Calculated properties

Co2Si3, (0001) thin film, roughly 9 Å in thickness, outermost Si sites occupied by Ge by r2SCAN → mean density of states in a window of roughly ±0.2 eV centred on E_F 0.680 states/eV per atom